Simulation summary

optB88-vdW predicts that TaW2MoSe8 (space group P-6m2) has a DOS near EF (about ±0.4 eV) of 0.216 states/eV per atom.

DFT-HSE06 gives a Zr dopant on a Hf site in HfTi4NbN6 (space group P4mm) (on 1 of 4 sublattice sites) a DOS near EF (about ±0.4 eV) of 0.316 states/eV per atom.

TM gives a Pb dopant on a Ta site in 2H-TaS2 (on 1 of 8 sublattice sites) (remark: doubtful: the cells may differ in a second way, such as a distortion that only some of them made, so their differences needn't come from the stated change) a DOS near EF (about ±0.4 eV) of 0.584 states/eV per atom.

TM gives La2Zn4Al3Si (space group C222) a DOS near EF (about ±0.4 eV) of 0.279 states/eV per atom.